Calculated properties

* low-density amorphous InGaZnO₄ (5.24 g/cm³), O atom (bonded to 2 Ga; 2.94 Å from the defect) at interstitial H (charge -1; as H on metal; nearest metals In at 1.7 Å, Ga at 3.1 Å, Ga at 3.5 Å, Zn at 3.7 Å and Ga at 3.7 Å): r²SCAN (remark: not checked against measurements; a learned potential made the glass; usually not the lowest form at this charge; without the cell's charged background, about 0.2 eV higher per unit of positive charge; with the core hole its sign may differ) initial-state O 1s binding-energy shift (relative to its element's mean in the defect-free film) -0.69 eV, initial-state O 1s binding-energy shift (relative to the same atom without the defect) -0.30 eV